Bi₂Se₄Sn (R3m) by r2SCAN+rVV10 => density 6.87 g/cm³, energy above competing phases 35 meV/atom, cohesive energy 3.18 eV/atom, states at Fermi level 0.00 per eV per atom
Sn2TeSe (R3m) by r2SCAN+rVV10 => density 5.92 g/cm³, cohesive energy 3.34 eV/atom
CdI₆Tl₄ (P4/mnc) by r2SCAN+rVV10 => density 6.99 g/cm³, energy above competing phases -13 meV/atom, cohesive energy 2.51 eV/atom
lithium zirconium chloride (Li₂ZrCl₆) (R3̄) by r2SCAN+D4 => density 2.56 g/cm³, energy above competing phases -18 meV/atom; vs experiment: Li2ZrCl6 (phase not stated): density = 2.5 g/cm³ (298 K)
FO₆P₂Sc (I4̄2d) by PBEsol => density 2.72 g/cm³
H₆HfNaRu (F4̄3m) by r²SCAN => density 6.86 g/cm³, energy above competing phases 61 meV/atom, cohesive energy 3.38 eV/atom, states at Fermi level 0.36 per eV per atom
cadmium borohydride (Cd(BH₄)₂) (P4̄n2) by r²SCAN => density 2.33 g/cm³, energy above competing phases 23 meV/atom, cohesive energy 2.97 eV/atom
PdSnS (P213) by r2SCAN+rVV10 => density 7.36 g/cm³, energy above competing phases -27 meV/atom, cohesive energy 4.23 eV/atom
hafnium oxide phosphate (Hf₂O(PO₄)₂) (Cmce) by r²SCAN => density 5.50 g/cm³, energy above competing phases 5 meV/atom, cohesive energy 6.58 eV/atom
BaGa2As2O7 (R-3) by r2SCAN+rVV10 => density 4.37 g/cm³, energy above competing phases 27 meV/atom, cohesive energy 4.91 eV/atom
Ba₃Bi₄O₁₂Rb (Im3̄m) by r²SCAN => density 7.79 g/cm³, energy above competing phases -2 meV/atom, cohesive energy 4.33 eV/atom, states at Fermi level 0.11 per eV per atom
YMgCd2 (Fm-3m) by PBEsol => density 6.29 g/cm³, states at Fermi level 0.35 per eV per atom